Simulation summary

Formula; Space group; Theory; Formation energy [eV/atom]
BiZnSr₂P; P2₁/m, #11; r²SCAN+rVV10; -0.99
V₄MgO₈; C2, #5; r²SCAN+U; -2.52